Calculated properties

Q: What does Boltzmann transport with scattering in proportion to the density of states (r2SCAN's bands fitted to HSE06's, with spin-orbit coupling) give for alpha-As$_4$S$_4$?
A: The Seebeck coefficient at 600 K and an electron concentration of 10²¹ cm⁻³ with a scattering rate proportional to the density of states is -39 uV/K and the Seebeck coefficient at 600 K and a hole concentration of 10²¹ cm⁻³ with a scattering rate proportional to the density of states is 81 uV/K.